DFT results

Formula & System & Method & Remark & Lower limit of log₁₀[r_uptake(bare Si)/r_uptake(SiO2)] at 400 °C & Lower limit of log₁₀[r_uptake(bare Si)/r_uptake(SiO2)] at 500 °C & Lower limit of log₁₀[r_uptake(bare Si)/r_uptake(SiO2)] at 600 °C & Upper bound on log₁₀[r_uptake(bare Si)/r_uptake(SiO2)] at T = 400 °C & Upper bound on log₁₀[r_uptake(bare Si)/r_uptake(SiO2)] at T = 500 °C & Upper bound on log₁₀[r_uptake(bare Si)/r_uptake(SiO2)] at T = 600 °C \\
\hline
bare Si(100)-p(2x2) slab with buckled dimers compared with an amorphous SiO2 slab terminated by 4.1 OH per nm² & initial uptake of PH3 with no inhibitor, precursor supplied at 10 Pa & transition-state theory on rev-vdW-DF2//r²SCAN+rVV10 (no better than guessing on published processes) & this method missed its lab check on sticking probabilities; first steps on ideal surfaces, not a film's selectivity; one patch of a glass that a learned potential made; the limits are for a further step that takes 1 s or no time; the slab has a lower form; this approach missed its lab check on selectivity; uptake on bare Si may be too low & 14.3 & 10.8 & 8.1 & 21.3 & 18.9 & 17.1 \\